LaLuO3 (P21/m) was studied in PBE (remark: doubtful), where its hole mass (harmonic mean over directions) equals 3.797 m_e.